Computed values

When the aqueous conversion of [Sn(C2H3O2)2(OH)2(H2O)2] (octahedral, singlet, ligand bound by 2 carboxyl O) to [Sn(C2H3O2)2(OH)2(H2O)] (octahedral, singlet, ligand bound by 3 carboxyl O) (balanced by liquid water; ligand, in any protonation state: acetate) is calculated with r2SCAN-D4/SMD//B3LYP-D4 with no outer waters (remark: not checked against measurements), the ΔG°(25 °C) is -1.5 kJ mol⁻¹.
We ran ωB97M-V/SMD//B3LYP-D4 with 12 explicit outer waters and a learned potential's vibrations on the aqueous conversion of [Ta(C2O4)2(OH)2(H2O)]⁻ (capped octahedral, singlet, ligand bound by 4 carboxyl O) to [Ta(C2O4)2(OH)2]⁻ (octahedral, singlet, ligand bound by 4 carboxyl O) (balanced by liquid water; ligand, in any protonation state: oxalate) (remark: not checked against measurements; unsure by about 10 kJ/mol) and found that its ΔG°(25 °C) is 14.0 kJ mol⁻¹.